DFT results

Iridium replacing aluminum in cubic ordered AlSb0.75As0.25 (space group P-43m, no. 215) (alloy with an ordered atomic arrangement) was studied in HSE06, where its distance from the Ir atom to its nearest neighbour, As (charge +1) equals 2.42 Å, its displacement of the Ir atom from the lattice site (charge +1) equals 0.17 Å, its distance from the Ir atom to its nearest neighbour, As (charge 0) equals 2.42 Å, its displacement of the Ir atom from the lattice site (charge 0) equals 0.29 Å, its distance from the Ir atom to its nearest neighbour, As (charge -1) equals 2.43 Å and its displacement of the Ir atom from the lattice site (charge -1) equals 0.25 Å.